| compound | symmetry | case | method | remark | result |
|---|---|---|---|---|---|
| Ga4NSb3 | Pmm2 | - | PBEsol | without LO-TO splitting | top optical phonon 528 cm-1 |
| Rb2Li2MgZnSe4 | C222 | - | SCAN+rVV10 | - | energy of formation -1.36 eV/atom |
| 1T-vanadium diselenide | P-3m1 | +4.5% shear, axes [1-100] and [11-20] | LDA (VWN) | - | density of states within about 0.2 eV of the Fermi level 0.883 states/eV per atom; mean Fermi velocity 2.666 10⁵ m/s; spin polarisation near the Fermi level 0.26 %; largest spin moment on one atom 0.104 μB |
| AuSbS2 | Pm | - | r2SCAN+D3(BJ) | - | volume 26.1 Å³/atom |
| Al2In2PAsSb2 | Cm | -0.5% uniaxial strain along [100] | PBEsol | - | lowest optical phonon at the zone centre (negative if imaginary) 33.95 cm⁻¹ |
| Cs2InGaSe4 | C2 | - | PBEsol | - | bulk modulus 13 GPa |
| In4NAs2Bi | R3m | - | PET-OMAD-S (machine-learned potential) | - | bulk modulus 53 GPa |
| CaMgAg | I4mm | - | HSE06 | - | elastic constant C33 47.49 GPa; elastic constant C44 24.92 GPa; Poisson's ratio (Hill average) 0.262; longitudinal speed of sound in a polycrystal 4.092 km/s; transverse speed of sound in a polycrystal 2.325 km/s; elastic Debye temperature 263.2 K |